We ran r2SCAN+rVV10 on the reaction Cu(dmap)2 → Cu(dmap)* + dmap* (Cu(dmap)2 = bis(1-dimethylamino-2-propoxo)copper) on bare copper(111) (slab cell with a surface area of 1.48 nm²) (remark: this method missed its lab check on barriers; a higher saddle may lie on the way) and found that its TS energy relative to separated reactants is -2.18 eV.
When the reaction C10H23Si* + H2 → C10H24Si + H* at a full inhibitor layer of (dimethylamino)dimethyl(octyl)silane (bound by SiMe2(nOct)(NMe2) + H* → SiC10H23* + C2H7N; 2.8 per nm²) on a-SiO2 with a surface OH coverage of 4.1 per nm² (slab cell with a surface area of 1.45 nm²) is calculated with HSE06-D3(BJ)//r2SCAN+rVV10 (remark: r2SCAN+rVV10 missed its lab check on layers' densities and losses; crowded by its periodic images; one patch of a glass that a learned potential made; the reference surface relaxed to a lower form; the slab has a lower form), the ΔE‡ (from the adsorbed state) is 2.46 eV and the TS energy relative to separated reactants is 2.43 eV.
We ran optB88-vdW//r2SCAN+rVV10 on the reaction [C4H10Si]H* + MoCl5 → [C4H10Si]MoCl4* + HCl at a full inhibitor layer of butylsilane (bound by SiH3(nBu) → SiC4H11* + ½ H2; 5.6 per nm²), less one molecule per cell, on clean TiN(100) surface (slab cell with a surface area of 1.78 nm²) (remark: not checked against measurements; a lower path may exist; from a constrained structure, not a true saddle; other bonds change too; the adsorbed precursor is ionized, so this holds only at about one per cell; the true top may be higher) and found that its ΔE‡ (from the adsorbed state) is 3.39 eV.
When diethylzinc adsorbed on a full inhibitor layer of (dimethylamino)trimethylsilane (bound by SiMe3(NMe2) + H* → SiC3H9* + C2H7N; 2.5 per nm²) on a-HfO2 with a surface OH coverage of 6.7 per nm² (slab cell with a surface area of 1.19 nm²) is calculated with transition-state theory on r2SCAN+rVV10 (remark: not checked against measurements; one patch of a glass that a learned potential made; with estimated vibrations), the Arrhenius activation energy of molecular desorption at 250 °C is 0.54 eV, the log₁₀ of the Arrhenius prefactor for desorption of the intact molecule, in s⁻¹, at 250 °C is 17.0, the log10(k_des/s⁻¹) for molecular desorption at 150 °C is 10.6, the log10(k_des/s⁻¹) for molecular desorption at 250 °C is 11.8 and the log10(k_des/s⁻¹) for molecular desorption at 350 °C is 12.6.
When tetrakis(dimethylamido)hafnium adsorbed on a full inhibitor layer of butylsilane (bound by SiH3(nBu) → SiC4H11* + ½ H2; 4.7 per nm²) on bare tungsten(110) (slab cell with a surface area of 1.48 nm²) is calculated with r2SCAN+rVV10 (remark: not checked against measurements), the E_ads of the molecule (negative = bound) is -0.62 eV.
When the reaction Ru(cymene)(chd) → Ru(chd)* + cymene* (Ru(cymene)(chd) = (1,3-cyclohexadiene)(p-cymene)ruthenium) on bare molybdenum(110) (slab cell with a surface area of 1.12 nm²) is calculated with r2SCAN+rVV10 (remark: crowded by its periodic images), the q_Bader of the reacting Ru atom at the transition state is -0.08 e.
We ran transition-state theory on r2SCAN+rVV10 on the reaction Ru(tmm)(CO)3 → Ru(tmm)(CO)2* + CO* (Ru(tmm)(CO)3 = tricarbonyl(trimethylenemethane)ruthenium) at a full inhibitor layer of phenol (bound by phenol → C6H5O* + ½ H2; 2.5 per nm²), less one molecule per cell, on bare ruthenium(0001) (in-plane cell area 1.57 nm², pressure of the gas 10 Pa) (remark: not checked against measurements; with estimated vibrations) and found that its Arrhenius activation energy E_a with the adsorbed state as initial state, T = 250 °C is 0.30 eV, its log10 of the prefactor of the reaction from the adsorbed state in s⁻¹ at 250 °C is 13.1, its log10(k/s⁻¹) from the adsorbed state at 250 °C is 10.2, its base-10 logarithm of the reverse rate coefficient in s⁻¹ at 250 °C is 12.3 and its base-10 logarithm of the per-site forward rate in s⁻¹ at 250 °C, assuming no reverse reaction is 4.2.
When the reaction [C4H10O3Si]H* + Ru(EtCp)2 → [C4H10O3Si]Ru(EtCp)* + EtCpH (Ru(EtCp)2 = bis(ethylcyclopentadienyl)ruthenium) at a full inhibitor layer of butyltrihydroxysilane (bound by Si(nBu)(OH)3 + NH2* → SiC4H11O3* + NH3; 3.4 per nm²) on amorphous Si3N4 with 4.3 NH2 and 4.3 NH per nm² (1.16 nm² cell, gas at 10 Pa) is calculated with transition-state theory on r2SCAN+rVV10 (remark: not checked against measurements; its edge-sharing tetrahedra may be unusually reactive; one patch of a glass that a learned potential made; the slab has a lower form; with estimated vibrations), the base-10 logarithm of the product desorption rate constant in s⁻¹ at 250 °C is 10.6.